[LAK on r2SCAN geometries] amorphous In2O3, O atom (bonded to 4 In; 3.08 Å from the defect) at interstitial H (charge +1; as a hydroxyl; nearest metals In at 2.5 Å, In at 2.6 Å, In at 2.7 Å, In at 2.8 Å and In at 2.9 Å) (remark: such values missed their lab check; a learned potential made the glass): quadrupole coupling C_Q of ¹⁷O = 1.37 MHz
[DFT-r2SCAN] amorphous Ga-Zn-O with Ga:Zn = 1:1, O atom (bonded to 2 Ga and 1 Zn; 3.11 Å from the defect) at an O vacancy holding one H (charge +1; as H on metal; the missing O was bonded to 1 Ga and 2 Zn; nearest metals Zn at 2.0 Å, Ga at 2.1 Å, Zn at 2.3 Å, Ga at 2.9 Å and Ga at 3.2 Å) (remark: such values missed their lab check; a learned potential made the glass; the sign means little, as η is near 1): quadrupole coupling C_Q of ¹⁷O = -3.81 MHz, field-gradient asymmetry η = 0.91
[DFT-r2SCAN] amorphous In-Ga-O with In:Ga = 1:5, O atom (bonded to 1 In and 2 Ga; 3.63 Å from the defect) (the lower in coupling of 2 such) at an O vacancy (charge 0; the missing O was bonded to 3 Ga; nearest metals Ga at 1.4 Å, Ga at 1.6 Å, Ga at 2.8 Å, Ga at 3.2 Å and Ga at 3.4 Å) (remark: such values missed their lab check; a learned potential made the glass): quadrupole coupling C_Q of ¹⁷O = -3.54 MHz, field-gradient asymmetry η = 0.32
[DFT-r2SCAN] amorphous In-Ga-O with In:Ga = 1:2, O atom (bonded to 1 In and 2 Ga; 3.83 Å from the defect) at an O vacancy (charge 0; the missing O was bonded to 1 In and 2 Ga; nearest metals Ga at 1.6 Å, In at 1.7 Å, Ga at 1.9 Å, Ga at 3.0 Å and Ga at 3.4 Å) (remark: such values missed their lab check; a learned potential made the glass): quadrupole coupling C_Q of ¹⁷O = 5.23 MHz, field-gradient asymmetry η = 0.83
[HSE06 on r2SCAN geometries] amorphous Ga-Zn oxide (Ga:Zn = 1:2), O atom (bonded to 1 Ga and 2 Zn; 2.22 Å from the defect) at interstitial H (charge +1; as a hydroxyl; nearest metals Zn at 2.5 Å, Ga at 2.5 Å, Zn at 2.6 Å, Zn at 2.9 Å and Zn at 3.1 Å) (remark: such values missed their lab check; a learned potential made the glass): quadrupole coupling C_Q of ¹⁷O = -4.35 MHz
[DFT-r2SCAN] amorphous mixed oxide of indium, gallium and zinc in the atomic proportions 3:2:1, O atom (bonded to 3 In; 3.71 Å from the defect) at an O vacancy (charge 0; the missing O was bonded to 2 In, 1 Ga and 1 Zn; nearest metals Zn at 1.5 Å, Ga at 1.7 Å, In at 2.2 Å, In at 2.7 Å and In at 3.2 Å) (remark: such values missed their lab check; a learned potential made the glass): quadrupole coupling C_Q of ¹⁷O = 5.10 MHz, field-gradient asymmetry η = 0.45
[LAK on r2SCAN geometries] amorphous In-Ga-Zn oxide (In:Ga:Zn = 1:4:1), O atom (bonded to 3 Ga; 1.99 Å from the defect) at interstitial H (charge +1; as a hydroxyl; nearest metals Ga at 2.4 Å, Ga at 2.4 Å, Ga at 2.8 Å, Zn at 3.0 Å and Ga at 3.1 Å) (remark: such values missed their lab check; a learned potential made the glass): quadrupole coupling C_Q of ¹⁷O = 3.38 MHz
[HSE06 on r2SCAN geometries] amorphous mixed oxide of indium, gallium and zinc in the atomic proportions 1:2:1, O atom (bonded to 1 In, 1 Ga and 1 Zn; 1.65 Å from the defect) at interstitial H (charge +1; as a hydroxyl; nearest metals Ga at 2.4 Å, Ga at 2.4 Å, Zn at 2.6 Å, Zn at 2.7 Å and In at 2.8 Å) (remark: such values missed their lab check; a learned potential made the glass): quadrupole coupling C_Q of ¹⁷O = 3.71 MHz
[LAK on r2SCAN geometries] amorphous In-Zn oxide (In:Zn = 1:2), O atom (bonded to 2 In and 2 Zn; 3.64 Å from the defect) at an O vacancy (charge +2; the missing O was bonded to 2 In and 2 Zn; nearest metals In at 2.2 Å, Zn at 2.2 Å, In at 2.3 Å, Zn at 2.8 Å and Zn at 3.4 Å) (remark: such values missed their lab check; a learned potential made the glass): quadrupole coupling C_Q of ¹⁷O = 2.10 MHz
[LAK on r2SCAN geometries] amorphous Ga-Zn-O with Ga:Zn = 2:1, O atom (bonded to 2 Ga and 2 Zn; 3.77 Å from the defect) at an O vacancy (charge +2; the missing O was bonded to 2 Ga and 1 Zn; nearest metals Zn at 1.9 Å, Ga at 1.9 Å, Ga at 3.0 Å, Zn at 3.3 Å and Ga at 3.5 Å) (remark: such values missed their lab check; a learned potential made the glass): quadrupole coupling C_Q of ¹⁷O = -2.17 MHz
[DFT-r2SCAN] amorphous In-Zn-O with In:Zn = 1:5, O atom (bonded to 1 In and 3 Zn; 3.95 Å from the defect) at an O vacancy (charge 0; the missing O was bonded to 2 In and 2 Zn; nearest metals Zn at 1.7 Å, In at 1.9 Å, In at 2.3 Å, Zn at 2.3 Å and Zn at 2.9 Å) (remark: such values missed their lab check; a learned potential made the glass; it may ionize in a larger cell): quadrupole coupling C_Q of ¹⁷O = 3.07 MHz, field-gradient asymmetry η = 0.86
[LAK on r2SCAN geometries] amorphous mixed oxide of indium, gallium and zinc in the atomic proportions 10:1:1, O atom (bonded to 3 In and 1 Ga; 2.55 Å from the defect) at an O vacancy with one H 3.3 Å away (charge -1; as H on metal; the missing O was bonded to 2 Ga and 1 Zn; the metals nearest to the vacant site are Ga at 1.6 Å, In at 2.0 Å, Ga at 2.2 Å, Zn at 3.3 Å and In at 3.7 Å) (remark: such values missed their lab check; a learned potential made the glass; it may ionize in a larger cell; metals trap two of the electrons, and in HSE06 such forms are almost never as stable as charge +1; includes a lasting rearrangement of the glass): quadrupole coupling C_Q of ¹⁷O = 3.52 MHz
[HSE06 on r2SCAN geometries] amorphous mixed oxide of indium, gallium and zinc in the atomic proportions 1:3:2, O atom (bonded to 1 In, 1 Ga and 1 Zn; 3.44 Å from the defect) at interstitial H (charge -1; as a hydroxyl; nearest metals Zn at 2.3 Å, Zn at 2.4 Å, Ga at 2.6 Å, In at 2.6 Å and In at 3.0 Å) (remark: such values missed their lab check; a learned potential made the glass; metals trap two of the electrons, and in HSE06 such forms are almost never as stable as charge +1): quadrupole coupling C_Q of ¹⁷O = 5.21 MHz
[HSE06 on r2SCAN geometries] amorphous In-Ga oxide (In:Ga = 2:1), O atom (bonded to 3 In and 1 Ga at 1.82 to 2.40 Å), defect-free, quenched sample 3 (remark: such values missed their lab check; a learned potential made the glass): quadrupole coupling C_Q of ¹⁷O = -1.47 MHz
[LAK on r2SCAN geometries] amorphous In-Zn oxide (In:Zn = 2:1), O atom (bonded to 3 In; 3.39 Å from the defect) at an O vacancy holding two H (charge +2; as one H on metal and a hydroxyl; the missing O was bonded to 4 In; nearest metals In at 1.9 Å, In at 2.4 Å, In at 2.5 Å, In at 2.9 Å and Zn at 3.5 Å) (remark: such values missed their lab check; a learned potential made the glass): quadrupole coupling C_Q of ¹⁷O = 4.98 MHz
[LAK on r2SCAN geometries] amorphous mixed oxide of indium, gallium and zinc in the atomic proportions 1:3:6, O atom (bonded to 3 Zn; 2.97 Å from the defect) at an O vacancy with one H 4.0 Å away (charge -1; as H on metal; the missing O was bonded to 2 Ga and 2 Zn; the metals nearest to the vacant site are Ga at 1.3 Å, Zn at 1.8 Å, Zn at 2.0 Å, Zn at 3.1 Å and Ga at 3.6 Å) (remark: such values missed their lab check; a learned potential made the glass; metals trap two of the electrons, and in HSE06 such forms are almost never as stable as charge +1; includes a lasting rearrangement of the glass): quadrupole coupling C_Q of ¹⁷O = 3.93 MHz